Simulation summary

compound, space group, system, functional, solar absorptance of a 200 nm film by DMFT [%]
Nb₂V₄O₉, #165, "double counting: following, bands: r2scan, kelvin: 600, wavelength: 633", r2SCAN+DMFT at 600 K with no U on the anions, 71